r2SCAN run on a-InGaO (In:Ga = 1:1), O atom (bonded to 1 In and 2 Ga; 1.64 Å from the defect) at interstitial H (charge +1; as a hydroxyl; nearest metals Ga at 2.3 Å, Ga at 2.3 Å, Ga at 2.5 Å, Ga at 2.9 Å and In at 3.2 Å) (remark: such values missed their lab check; a learned potential made the glass) finished: oxygen-17 quadrupolar coupling C_Q = -4.79 MHz, asymmetry η_Q of the quadrupole coupling tensor = 0.87
HSE06 (relaxed in HSE06) run on one added water molecule (whole or as two hydroxyls) in amorphous In-Ga oxide (In:Ga = 1:2), at a site beside a void where it rests at charge 0 as two hydroxyls, with O bonded to Ga at 1.86 Å, Ga at 2.09 Å, and O bonded to Ga at 1.89 Å, Ga at 2.07 Å, Fermi level at the conduction band minimum, against water vapour (remark: a learned potential made the glass; not checked against measurements, and a related check on crystals missed; without dispersion; one site in one model) finished: formation energy of the defect in the 0 charge state = -0.91 eV
r2SCAN+rVV10 run on rutile TiO2 with 1 Al for Ti and 1 Sb for Ti in 8 formula units, lowest arrangement found, stress-free, space group Imm2 (remark: not checked against measurements) finished: calculated E_gap = 2.28 eV
r2SCAN on r2SCAN+rVV10 geometries run on hydroxylated m-HfO2(-111) with terminal and bridging OH coverages of 2.3 and 2.3 nm⁻², adsorbed product of the step O-H* + O-Hf(OH)3* → (O)2Hf(OH)2* + H2O (earlier: HfCl4 binds at O-H and loses Cl as HCl, then H2O replaces the grafted group's Cl with OH, releasing HCl (three times)), surface concentration Γ = 0.76 nm⁻² (remark: the product may have lower forms) finished: vacuum-level shift upon adsorption (vs. the adsorbate-free surface) = -0.39 eV
r2SCAN on HSE06 geometries run on indium gallium zinc oxide (InGaZnO4) in P2/m, No. 10, pair made of a vacant Zn site and a Hf dopant on an In site, Ga and Zn ordered in rows, charge 0, spin 1/2, on the In site with 6 O at a mean 2.19 Å, about C1 symmetry, nucleus: Hf with 7 O at 2.00 to 2.44 Å, part of the defect, 4.31 Å from the atom with the most spin (remark: this charge is never the stable one) finished: N↑ − N↓ in the atom's Voronoi cell = 0.000 electrons
LAK on r2SCAN geometries run on amorphous mixed oxide of indium, gallium and zinc in the atomic proportions 4:2:3, In atom (bonded to 6 O; 3.67 Å from the defect) at an O vacancy holding one H (charge +1; as H on metal; the missing O was bonded to 3 In and 1 Zn; nearest metals In at 2.1 Å, In at 2.3 Å, Zn at 2.4 Å, In at 2.7 Å and Zn at 3.1 Å) (remark: such values missed their lab check, which had only other elements; a learned potential made the glass) finished: ¹¹⁵In C_Q = -117 MHz
r2SCAN+rVV10 run on an uncharged 180° domain wall in an SnS-type monolayer of SnS, at +4% strain along the armchair axis with the other axis held, started on a row with an upper metal, two walls per 6 cells (remark: not checked against measurements; the wall may be at a saddle, and functionals differ widely) finished: domain wall energy (negative if stripe domains are favored) = 83.87 meV/Å, peak polar displacement between the walls normalised to that of the uniformly polarised layer = 1.02
HSE06 run on beta-trisilicon tetranitride in P6_3/m, No. 176, Rh interstitial, charge-state-specific ground-state geometry (remark: the supercell may bias an open shell's anisotropy; not checked against measurements) finished: lowest eigenvalue of the elastic dipole tensor in charge state +1, with the Fermi level at the VBM (positive for lattice expansion) = 4.4 eV, median eigenvalue of P_ij for q = +1 and E_F = E_v (positive = lattice expansion) = 4.8 eV, highest elastic dipole principal value for the defect with charge +1, Fermi level at the top of the valence band (expansion positive) = 4.8 eV
RPBE run on MnP-type nickel monosilicide in Pnma, No. 62, migration of the P_Si–Va_Si pair, path: the lowest for long-range travel (remark: not checked against measurements) finished: activation barrier for hopping = 1.37 eV
HSEsol run on alpha-aluminium oxide, pair made of the H interstitial and a vacant Al site, charge-state-specific ground-state geometry (remark: the spin is unsure; not checked against measurements) finished: V_rel (q = 0) = 3.0 Å³
ωB97M-V//ωB97X-D3(BJ) run on gaseous Ti(GeH3)Cl2, name: dichloro(germyl)titanium (remark: not checked against measurements) finished: adiabatic EA = 2.42 eV
B2GP-PLYP-D3(BJ)//ωB97X-D3(BJ) run on gas-phase dissociative electron attachment e⁻ + WMe → W⁻ + CH3 (remark: not checked against measurements) finished: thermochemical reaction threshold ΔE(0 K) = 1.74 eV
transition-state theory on rev-vdW-DF2//r2SCAN+rVV10 run on bare (0001) face of ruthenium, reaction [C5H6O2]H* + Ta(NMe2)5 → [C5H6O2]Ta(NMe2)4* + HNMe2 (Ta(NMe2)5 = pentakis(dimethylamido)tantalum) at a full inhibitor layer of acetylacetone (enol) (bound by Hacac → C5H7O2* + ½ H2; 2.5 per nm²), less one molecule per cell,, 1.57 nm² supercell, gas pressure 10 Pa (remark: not checked against measurements; with estimated vibrations) finished: log10 of the site-normalised net rate (s⁻¹) at 150 °C, parallel reactions not considered = -1.5, log10 of the site-normalised net rate (s⁻¹) at 250 °C, parallel reactions not considered = -2.5, log10 of the site-normalised net rate (s⁻¹) at 350 °C, parallel reactions not considered = -3.2
ωB97M-V//ωB97X-D3(BJ) run on dissociative ionization of gas-phase MgCl(NH2) by electron impact to give Mg(NH2)⁺ + Cl + 2e⁻ (remark: not checked against measurements) finished: thermochemical reaction threshold ΔE(0 K) = 11.92 eV
PBEsol run on B migration along a Σ3 [1-10](111) symmetric tilt boundary of bcc-Mo (remark: the same calculation in r2SCAN missed its lab check) finished: substitutional B energy relative to the most stable B site there = 0.67 eV, energy difference between interstitial B and the most stable state of B there = 0.00 eV
transition-state theory on optB88-vdW//r2SCAN+rVV10 run on methylated a-SiO2 slab modeling SiOCH, bearing 2.8 Si-CH3 groups and 1.4 OH groups per nm², bis(diethylamino)silane adsorbed, 1.45 nm² periodic slab model (remark: not checked against measurements; one patch of a glass that a learned potential made; the slab may have a lower form) finished: Arrhenius activation energy E_a,des for desorption of the intact molecule, T = 250 °C = 1.19 eV, decadic logarithm of the molecular desorption rate constant in s⁻¹ at 150 °C = 5.3, decadic logarithm of the molecular desorption rate constant in s⁻¹ at 250 °C = 8.0, decadic logarithm of the molecular desorption rate constant in s⁻¹ at 350 °C = 9.9, decadic logarithm of the molecular desorption rate constant in s⁻¹ at 450 °C = 11.2
r2SCAN on r2SCAN+rVV10 geometries run on bare Si(100), with buckled dimers (p(2×2)), surface Si atom (bonded to 3 Si, and to C of the adsorbate; 0.4 Å below the adsorbate-free surface's top heavy atom; one of 4 alike) beside intact adsorbed pyrrole, coverage 0.85 per nm² finished: ground-state QTAIM charge of Si = 0.52 e, q_Bader(Si) with the core hole (hole charge included) = -0.83 e, spread of initial-state Si 2p3/2 binding-energy shifts over like sites (maximum minus minimum) = 0.16 eV
RPBE ΔSCF on r2SCAN+rVV10 geometries run on adsorbate-free W (110) facet, N atom (bonded to 3 C, and to W of the surface) of intact adsorbed NMe3, surface concentration Γ = 0.88 nm⁻² (remark: not checked against measurements) finished: core-level N 1s binding-energy shift (relative to N bonded to 3 C in gaseous NMe3, after adding the adsorbate-free surface's work function) = 0.31 eV
ωB97M-V/C-PCM//B3LYP-D4 with no outer waters and a literature proton hydration energy run on reaction [In(C2H7NO)(H2O)4]³⁺ ⇌ [In(C2H7NO)(OH)(H2O)3]²⁺ + H⁺ in aqueous solution, ligand, in any protonation state: ethanolamine (remark: the same calculation in ωB97M-V/SMD missed its lab check) finished: pKa (25 °C) = -6.9
optB88-vdW//rev-vdW-DF2 run on reaction Ti(CH3CH(CH3)O)(NH3)* → Ti(CH3CH(CH3)O)(NH2)* + H* on N/Ti-terminated TiN(100) (remark: this method puts whole depositions too far uphill) finished: reaction energy with each species adsorbed separately = -0.96 eV
r2SCAN+rVV10 run on Ti/1T-PtS2 monolayer with one upper-face S monovacancy (one Ti atom, no substrate), activated state for permeation through the membrane (remark: the spin state depends on the k-mesh; the top is a crossing of two electronic states) finished: Ti magnetic moment (Hirshfeld) = 1.22 μ_B, spin moment of the whole cell (N↑ − N↓) = 4 μ_B
HSE06-D3//r2SCAN+rVV10 run on O2 adsorbed on bare bixbyite-structured In2O3(111), non-dissociative adsorption, θ = 0.56 nm⁻² (remark: not checked against measurements) finished: adsorption energy E_ads (negative = exothermic) = -0.16 eV
r2SCAN on HSE06 geometries run on ordered Hf0.5Zr0.5O2 in Pc, No. 7, pair made of the O self-interstitial and the O self-interstitial, polar orthorhombic phase, Hf and Zr in alternate (001) planes, charge +1, spin 1/2, about C1 symmetry, nucleus: O with 1 O at 1.32 Å, 2 Hf at 2.15 to 2.20 Å and 1 Zr at 2.82 Å, part of the defect, 1.32 Å from the atom with the most spin (remark: this charge is never the stable one) finished: ¹⁷O quadrupolar coupling constant C_Q = -15.1 MHz, N↑ − N↓ in the atom's Voronoi cell = 0.278 electrons
rev-vdW-DF2//r2SCAN+rVV10 run on α-AlF3(01-12) at its fivefold site, reaction Al(NMe2)3* → Al vacancy + Al(NMe2)3(g) at a top Al atom (originally bonded to 5 F), 1.92 nm² cell (remark: not checked against measurements; a state may be metastable) finished: ΔE_des of the etch product = 3.75 eV